First-principles data

| compound | functional | nearest Si neighbor distance at the minimum-energy binding site [Å] | Δz from the clean surface's topmost atom, at the most stable binding site [Å] | q_Bader at the most stable adsorption site [e] | adatom local spin magnetic moment, magnitude, by Hirshfeld analysis at the energetically most favorable site [μ_B] |
|---|---|---|---|---|---|
| single Si adatom on bare Si(100), with buckled dimers (p(2×2)) | r²SCAN+rVV10 | 2.36 | 0.65 | 0.28 | 0.00 |